Calculated properties

Calculations on NV⁻ in 3C-SiC with cap Ge+Ge+Ge at (−2, −2, +0.5)% strain with r2SCAN with broken-symmetry determinants yield a zero-spin state above the triplet of 0.21 eV. Calculations on NV⁻ in 3C-SiC with side Sn and back Sn+Sn at (+1.3, +1.3, 0)% strain with r2SCAN energies of spin-polarised determinants yield a zero-spin state above the triplet of 0.11 eV. With r2SCAN energies of spin-polarised determinants, we obtain for NV in diamond (charge state −1, cap: Ge, strain: (−1.5, +0.1, 0)%) a zero-spin state above the triplet of 0.18 eV.